Simulation summary

Calculations on a wurtzite Zn0.67Mg0.33O(0001) capacitor with Ru(0001) electrodes under short-circuit boundary conditions (thickness: 8 cation planes, alloy ordering: zigzag chains of the minority cation, electrodes: hcp Ru strained to the film, model: abrupt, single-domain) with r²SCAN+rVV10 (remark: not checked against measurements) yield an out-of-plane strain εzz in the middle of the film (vs. bulk at the same in-plane lattice constants) of 0.4 % and an average out-of-plane polar off-centering of cations relative to anions in the bulk of 0.61 Å.